Simulation summary

According to r2SCAN, Mn substituting for W at the (112) coherent twin boundary in W (space group Im-3m, #229) has a net atomic charge of Mn from Bader analysis, site nearest the fault plane of 0.36 e, a nearest-neighbor distance of Mn on the site nearest the fault plane of 2.743 angstrom, a Bader charge of Mn far from the fault of 0.37 e, a Mn nearest-neighbour distance far from the fault plane of 2.747 angstrom and a V_rel (far from the fault) of -2.2 Å^3.